{"formula": "LaCuSe2", "sg": "P21/c", "xc": "r2SCAN+rVV10", "mean Bader charge on lanthanum atoms [e]": 1.82, "mean Bader charge on copper atoms [e]": 0.36, "mean Bader charge on selenium atoms [e]": -1.09}
{"formula": "B2 H8 K1 Na1", "sg": "R-3m, rhombohedral", "xc": "r2SCAN", "mean Bader charge on potassium atoms [e]": 0.86, "mean Bader charge on sodium atoms [e]": 0.90, "mean Bader charge on boron atoms [e]": 1.80, "mean Bader charge on hydrogen atoms [e]": -0.67}